Calculated properties

formula; symmetry; case; theory; remark; result
indium tin antimonide InSnSb2; R-3m; Mg_In defect, 1 out of 7; GGA-PBEsol; -; ΔE_sub -0.22 eV
AgCu7 intermetallic; P4/mmm; (110) slab, d_slab = 3.7 Å; PET-OMat-S (machine-learned potential); -; γ_surf 1.42 J/m²
Ba2PdGe; R3m; (11-20) surface, 9.0 Å film; r²SCAN+SOC; doubtful: it includes the strain energy of another functional's geometry; γ_surf 0.57 J/m²
Si1 Te3 Y1; P-31m; isolated sheet, 3 monolayers; HISS; -; conduction band minimum below the vacuum level 4.62 eV
nickel silver fluoride NiAgF2; R-3m; -; HSE; -; calculated band gap Eg 0.00 eV
Zr4TiZn; P4/mmm; -; GGA-PBEsol; -; E_f -0.06 eV atom⁻¹
Ti5Nb2Au intermetallic; I4/mmm; W_Ti defect (next to 8 Ti), 1 out of 20; r²SCAN; -; "lattice parameter along the a axis 6.458 angstrom; cell length c 6.466 angstrom; ⟨d⟩ from the doped site to its 8 NNs 2.721 angstrom; lattice volume change on a per-atom basis -0.332 %"
Mg2Ga2Al3; C2/m; -; GGA-PBEsol; without LO-TO splitting; highest phonon wavenumber at q = 0 (without LO–TO splitting) 319 cm^-1
K1 Li2 Na2 Rb3 Te4; Fmm2; -; GGA-PBEsol; -; E_f -1.00 eV atom⁻¹
rubidium calcium chloride RbCaCl3; P4/mbm; (100) slab, d_slab = 11.0 Å; GGA-PBEsol; -; conduction band minimum below the vacuum level 2.18 eV
titanium gold zinc carbide Ti4AuZnC2; P-6m2; -; LDA; doubtful: it includes the strain energy of another functional's geometry; E_f -0.66 eV atom⁻¹
ZrNb2Si2C5; P3m1; B substituting for C (next to 4 Nb), 1 in 20; GGA-PBEsol; -; average DOS within approximately ±0.4 eV of the Fermi level 0.295 states/eV per atom
Sc6 Se1 Si2 Te3; P-1; V_Te^{×} defect (site 1 of 2), 36-atom supercell, referenced to the pure elements; HSE; doubtful: it includes the strain energy of another functional's geometry; formation energy E_f 3.76 eV
NbWGeSi3; P4mm; neutral W-on-Nb antisite, 24-atom cell; r²SCAN; -; average DOS within approximately ±0.4 eV of the Fermi level 0.230 states/eV per atom
Ru5Pt intermetallic; P-6m2; (11-20) slab, d_slab = 4.1 Å; LDA; -; average DOS within approximately ±0.2 eV of the Fermi level 1.544 states/eV per atom
YTiPt6 intermetallic; P4/mmm; V_Ti^{×} defect, 32-atom supercell, referenced to the pure elements; PET-MAD-S 1.6 (machine-learned potential); -; formation energy E_f 4.07 eV
Zr3InN2; P63/mmc; S substituting for N, 1 in 12; r²SCAN; doubtful; ΔE_sub 1.40 eV
Bi1 Ga1 Sb2 Te6; Cm; isolated sheet, 3 monolayers; HSE03; -; calculated band gap Eg 0.67 eV
Sn3Ge3Si; Cm; As substituting for Sn (site 5 of 6), 1 in 18; GGA-PBEsol; -; ΔE_sub 0.48 eV
Hf2 S3 Se1; Pm; -; PET-OMat-S+D3(BJ) (machine-learned potential); -; "GH 23.61 GPa; isotropic Young's modulus in the Voigt–Reuss–Hill (VRH) scheme 58.88 GPa; energy of mixing ΔE_mix (reference states: HfS2 and HfSe2, both in space group R-3m) 2.042 meV per atom; Hill-averaged Poisson ratio 0.247"
cadmium iodide CdI3; C2; -; GGA-PBEsol; -; "calculated largest eigenvalue gap in the neighborhood of the Fermi level 1.878 eV; calculated electronic gap between occupied and empty levels 1.878 eV"
CuMoO4-III; -; Pd_Cu defect, 1 out of 4; r²SCAN; "not the ground state; doubtful"; ΔE_sub 0.96 eV
pyrite-type SiN2; -; Au_Si defect, 1 out of 8; GGA-PBEsol; -; ΔE_sub 7.78 eV
cesium thallium chloride Cs2Tl3Cl5; C2/m; (100) slab, d_slab = 13.3 Å; r²SCAN+SOC; doubtful: it includes the strain energy of another functional's geometry; γ_surf 0.21 J/m²
Se2 Te1; R-3m; isolated sheet, 5 monolayers; HSE06+D3; -; valence band maximum below the vacuum level 5.75 eV
AgCu4F8; C2/m; neutral Cu vacancy (site 1 of 2), 26-atom cell; r²SCAN+rVV10; -; "average DOS within approximately ±0.4 eV of the Fermi level 0.230 states/eV per atom; spin polarization ratio near the Fermi energy -63.28 %; net spin magnetisation per cell 7 μ_B; highest spin magnetic moment among all atomic sites 0.773 μ_B"
Al4 Ga4 N1 P7; P1; -; LDA; -; calculated electronic gap between occupied and empty levels 0.192 eV
calcium nickel oxide CaNi4O8; R-3m; Fe_Ni defect (site 1 of 2), 1 out of 8; r²SCAN+rVV10; -; "net spin magnetisation per cell 8 μ_B; highest spin magnetic moment among all atomic sites 4.051 μ_B"
HfZr2 intermetallic; P6/mmm; (11-20) slab, d_slab = 9.9 Å; HSE12s+SOC; -; vacuum work function 4.33 eV
Ti2TaCu6; P6/mmm; (10-10) surface, 12.6 Å film; HISS; doubtful: it includes the strain energy of another functional's geometry; γ_surf 2.22 J/m²
Ba2 O2 Ru1 Se2 (010) surface; C2/m; d_slab = 4.0 Å; HSE; -; highest spin magnetic moment among all atomic sites 1.211 μ_B
strontium cobalt zinc phosphide SrCoZnP; P4/nmm; V_P^{×} defect, supercell size: 32 atoms; PBEsol+DMFT; -; "long-time d-shell moment in the paramagnet (maximum over sites) 0.224 μ_B; maximum equal-time d-shell moment 1.390 μ_B"